| Compound | Symmetry | Case | Method | Remark | top zone-centre optical mode [cm-1] |
|---|---|---|---|---|---|
| RbK3Na2P2 | P3m1 | constrained to the RbK3Na2As2 lattice | DFT-PBEsol | without LO-TO splitting | 166 |
| InAl3PSb3 | R3m | - | optPBE-vdW | without LO-TO splitting | 404 |
| GaAuBi2 | R3m | - | vdW-DF | without LO-TO splitting | 152 |
| AgCuZnTiSe4 | I-4 | - | DFT-PBEsol | without LO-TO splitting | 313 |